DFT results

With r2SCAN+rVV10, we obtain for GaN with dual cation substitution by Mg (8.33%) and Hf (8.33%) in the layered-hexagonal (h-BN-type) phase, layers held planar (on a wurtzite-phase (0001) template at +2% epitaxial strain, single quasirandom Ga$_{40}$Mg$_4$Hf$_4$N$_{48}$ supercell) an effective coordination number of N of 3.4 and a mean bond length of N of 1.923 Å.
Calculations on rock salt Al0.75Sc0.25N with Be on 2.08% of the cation sites and O on 2.08% of the anion sites (stress-free, one quasi-random Al35Sc12BeN47O cell) with r2SCAN+rVV10 yield an effective coordination number of N of 5.7, a mean bond length of N of 2.064 Å, an effective coordination number of O of 5.0 and a mean bond length of O of 2.129 Å.